{"compound": "ordered Mo0.5W0.5Pt", "space_group": "C2/m, no. 12", "method": "AM05", "mean density of states in a window of roughly ±0.4 eV centred on EF [states/eV per atom]": 0.662}
{"compound": "Y4FeZn3", "space_group": "P4/mmm, no. 123", "system": "neutral antisite zinc on the iron sublattice (Zn_Fe), 32-atom supercell", "method": "DFT (r2SCAN)", "mean density of states in a window of roughly ±0.4 eV centred on EF [states/eV per atom]": 0.787, "spin polarization ratio near the Fermi energy [%]": -13.54, "largest on-site spin moment [Bohr magnetons]": 2.732}
{"compound": "Ti7Sn4", "space_group": "C2/m, no. 12", "system": "bismuth-for-tin substitution (Bi_Sn) (10-fold site), 1 in every 12 substituted", "method": "hybrid DFT (HSE06)", "mean density of states in a window of roughly ±0.4 eV centred on EF [states/eV per atom]": 0.675}
{"compound": "CrWN2", "space_group": "Cm, no. 8", "system": "iron-for-chromium substitution (Fe_Cr), 1 in every 8 substituted", "method": "DFT (r2SCAN)", "mean density of states in a window of roughly ±0.4 eV centred on EF [states/eV per atom]": 0.357, "spin polarization ratio near the Fermi energy [%]": 9.12, "net spin magnetization integrated over the cell [Bohr magnetons]": 0.372, "largest on-site spin moment [Bohr magnetons]": 2.958}
{"compound": "Nb6FeSn2", "space_group": "P31m", "system": "Cd substituting for Sn, 1 in 6", "method": "hybrid DFT (HSE06)", "mean density of states in a window of roughly ±0.4 eV centred on EF [states/eV per atom]": 0.557}
{"compound": "WMo2CrN4", "space_group": "P3m1, no. 156", "system": "carbon-for-nitrogen substitution (C_N) (site 5 of 8), 12.5% C substitution", "method": "hybrid DFT (HSE06)", "remark": "doubtful: the average over energy may be far from the value at the Fermi level itself, and can even change the other way", "mean density of states in a window of roughly ±0.4 eV centred on EF [states/eV per atom]": 0.284}
{"compound": "Y4CS3", "space_group": "I4/mmm, no. 139", "system": "chlorine-for-sulfur substitution (Cl_S) (site 1 of 2), 1 in every 12 substituted", "method": "HISS", "mean density of states in a window of roughly ±0.4 eV centred on EF [states/eV per atom]": 0.261}
{"compound": "Ca2Ni3AgSb4", "space_group": "P-4m2", "method": "DFT (PBEsol)", "mean density of states in a window of roughly ±0.4 eV centred on EF [states/eV per atom]": 0.475}
{"compound": "Ru2NiCuAl4", "space_group": "Pmmm", "method": "BLYP", "mean density of states in a window of roughly ±0.4 eV centred on EF [states/eV per atom]": 0.294}
{"compound": "YScGe2", "space_group": "Pmc2_1, no. 26", "system": "neutral antisite scandium on the yttrium sublattice (Sc_Y), 32-atom supercell", "method": "TM", "mean density of states in a window of roughly ±0.4 eV centred on EF [states/eV per atom]": 0.498}
{"compound": "Y2RuCo", "space_group": "P4/mmm, no. 123", "system": "nickel-for-ruthenium substitution (Ni_Ru), 1 in every 8 substituted", "method": "hybrid DFT (HSE06)", "mean density of states in a window of roughly ±0.4 eV centred on EF [states/eV per atom]": 0.385}
{"compound": "Ca3Au2AgIn3", "space_group": "P31m, no. 157", "method": "r²SCAN+D3(BJ)+SOC", "mean density of states in a window of roughly ±0.4 eV centred on EF [states/eV per atom]": 0.463}
{"compound": "MnZnSnO4", "space_group": "Imma, no. 74", "system": "lead-for-tin substitution (Pb_Sn), 1 in every 4 substituted", "method": "hybrid DFT (HSE06)", "mean density of states in a window of roughly ±0.4 eV centred on EF [states/eV per atom]": 0.001, "net spin magnetization integrated over the cell [Bohr magnetons]": 2, "largest on-site spin moment [Bohr magnetons]": 4.351}
{"compound": "Cu3AsS4", "space_group": "I-42m", "system": "Te substituting for As, 1 in 5", "method": "DFT (LDA)", "mean density of states in a window of roughly ±0.4 eV centred on EF [states/eV per atom]": 0.335}
{"compound": "PuCu2Si2", "space_group": "I4/mmm, no. 139", "system": "silver-for-copper substitution (Ag_Cu), 1 in every 10 substituted", "method": "DFT (PBEsol)", "remark": "not the ground state", "mean density of states in a window of roughly ±0.4 eV centred on EF [states/eV per atom]": 1.407, "spin polarization ratio near the Fermi energy [%]": 80.54, "net spin magnetization integrated over the cell [Bohr magnetons]": 25.48, "largest on-site spin moment [Bohr magnetons]": 4.748}
{"compound": "SrMg4Pd2", "space_group": "P4_2/mnm, no. 136", "method": "DFT (PBEsol)", "mean density of states in a window of roughly ±0.4 eV centred on EF [states/eV per atom]": 0.425}